Computed values

| Compound | Case | Method | Remark | net Ni GPC at 100 °C [atoms/nm²] | net Ni GPC at 200 °C [atoms/nm²] | net Ni GPC at 300 °C [atoms/nm²] | net Ni GPC at 400 °C [atoms/nm²] |
|---|---|---|---|---|---|---|---|
| thermal Ni ALD on Ni(111) with (EtCp)2Ni dosed before CH<sub>3</sub>CH<sub>2</sub>OH | doses: 10 Pa for 2 s then 100 Pa for 10 s, with 5 s purges | a mean-field microkinetic model on rev-vdW-DF2 (worse than guessing on published processes) | this model missed its lab check; may miss an oxide, with no Hubbard U; the model has no sink for the precursor's carbon, so any that stays limits growth; no growth of Ni, with solid C favoured; that may be false, as this functional puts deposition too far uphill | 0.00 | 0.00 | 0.00 | 0.00 |